First-principles data

compound & space group & system & theory & remark & result & experimental value \\
\hline
monoclinic HfSnO$_4$ & Pm & - & DFT (PBEsol) & doubtful & isotropic Poisson ratio (VRH) 0.382; longitudinal sound velocity v$_l$ (polycrystalline) 4.734 km/s; S-wave velocity of the polycrystalline material 2.071 km/s; θ$_D$ from elastic constants 307.6 K & - \\
cubic Ti$_3$NbN & Pm$\bar{3}$m & using the Hf$_3$NbN cell parameters & DFT (PBEsol) & - & isotropic Poisson ratio (VRH) 0.254; longitudinal sound velocity v$_l$ (polycrystalline) 5.312 km/s; S-wave velocity of the polycrystalline material 3.051 km/s; θ$_D$ from elastic constants 391.8 K & - \\
cubic LuIn$_3$ & Pm$\bar{3}$m & - & DFT (PBEsol) & - & isotropic Poisson ratio (VRH) 0.293; longitudinal sound velocity v$_l$ (polycrystalline) 3.323 km/s; S-wave velocity of the polycrystalline material 1.798 km/s; θ$_D$ from elastic constants 209.8 K & Debye temperature 151 K (AuCu3 type, single crystal, Bloch-Grüneisen fit to resistivity) \\
orthorhombic VRuCoNi & Pmmm & using the VRuCoPt cell parameters & DFT (PBEsol) & - & isotropic Poisson ratio (VRH) 0.238; longitudinal sound velocity v$_l$ (polycrystalline) 5.656 km/s; S-wave velocity of the polycrystalline material 3.316 km/s; θ$_D$ from elastic constants 469.5 K & - \\
cubic ordered Sc$_{0.25}$In$_{0.75}$N & Pm$\bar{3}$m & - & DFT (PBEsol) & - & isotropic Poisson ratio (VRH) 0.255; longitudinal sound velocity v$_l$ (polycrystalline) 6.610 km/s; S-wave velocity of the polycrystalline material 3.788 km/s; θ$_D$ from elastic constants 544.2 K & - \\
orthorhombic CoIrAgCu & Pmm2 & - & DFT (PBEsol) & - & isotropic Poisson ratio (VRH) 0.363; longitudinal sound velocity v$_l$ (polycrystalline) 4.633 km/s; S-wave velocity of the polycrystalline material 2.149 km/s; θ$_D$ from elastic constants 304.0 K & - \\
hexagonal Mn$_3$PbGe$_2$ & P6/mmm & - & DFT (PBEsol) & - & isotropic Poisson ratio (VRH) 0.246; longitudinal sound velocity v$_l$ (polycrystalline) 5.203 km/s; S-wave velocity of the polycrystalline material 3.018 km/s; θ$_D$ from elastic constants 397.6 K & - \\
V6SnPb & Pm-3 & - & r2SCAN meta-GGA & doubtful & isotropic Poisson ratio (VRH) 0.436 & - \\
cubic Hf$_2$Rh$_6$C & Fm$\bar{3}$m & - & DFT (PBEsol) & - & isotropic Poisson ratio (VRH) 0.302; longitudinal sound velocity v$_l$ (polycrystalline) 5.615 km/s; S-wave velocity of the polycrystalline material 2.989 km/s; θ$_D$ from elastic constants 414.5 K & - \\
rock-salt SrO & Fm-3m & - & r2SCAN meta-GGA & - & isotropic Poisson ratio (VRH) 0.236; longitudinal sound velocity v$_l$ (polycrystalline) 5.902 km/s; S-wave velocity of the polycrystalline material 3.469 km/s; θ$_D$ from elastic constants 442.9 K & Poisson's ratio 0.21, longitudinal speed of sound 5.761 km/s (240 K, Hill average of single-crystal elastic constants), transverse speed of sound 3.423 km/s (rock salt, single crystal, 298 K, Hill average from single-crystal constants, ultrasonic pulse), Debye temperature 438.1 K (rock salt, 298 K, from elastic constants, Hill average of single-crystal elastic constants, ultrasonic pulse) \\
cubic SnSTe & F$\bar{4}$3m & - & DFT (PBEsol) & - & isotropic Poisson ratio (VRH) 0.398; longitudinal sound velocity v$_l$ (polycrystalline) 2.866 km/s; S-wave velocity of the polycrystalline material 1.180 km/s; θ$_D$ from elastic constants 131.0 K & - \\
tetragonal carbon diselenide & P4$_2$/mnm & - & r2SCAN+D3(BJ) & doubtful: two programs disagree under rVV10 & isotropic Poisson ratio (VRH) 0.327 & - \\
cubic ZrMnCoSn & F$\bar{4}$3m & - & HSE06 hybrid DFT & - & isotropic Poisson ratio (VRH) 0.226; longitudinal sound velocity v$_l$ (polycrystalline) 6.179 km/s; S-wave velocity of the polycrystalline material 3.675 km/s; θ$_D$ from elastic constants 491.2 K & - \\
cubic Ca$_6$TaSO$_7$ & F$\bar{4}$3m & - & DFT (PBEsol) & - & isotropic Poisson ratio (VRH) 0.233; longitudinal sound velocity v$_l$ (polycrystalline) 6.520 km/s; S-wave velocity of the polycrystalline material 3.847 km/s; θ$_D$ from elastic constants 511.1 K & - \\
CrCoFe6 & I4/mmm & - & r2SCAN meta-GGA & doubtful & isotropic Poisson ratio (VRH) 0.280; longitudinal sound velocity v$_l$ (polycrystalline) 5.771 km/s; S-wave velocity of the polycrystalline material 3.191 km/s; θ$_D$ from elastic constants 464.9 K & - \\